Computed values

With r2SCAN, we obtain for an H atom (neighbours Zn at 1.59 Å (which has 3 O), Zn at 1.77 Å (3 O); nearest O at 2.84 and 2.90 Å) at an O vacancy holding two H (charge 0; as two H on metals; the missing O was bonded to 1 Ga and 3 Zn; nearest metals Zn at 1.7 Å, Zn at 1.9 Å, Zn at 2.5 Å, Ga at 3.1 Å and In at 3.4 Å) in amorphous InGaZnO₄ (remark: such values missed their lab check, which had only other elements; a learned potential made the glass) a ²H quadrupole coupling constant C_Q of 0.052 MHz and an asymmetry parameter of the nuclear quadrupole interaction of 0.64.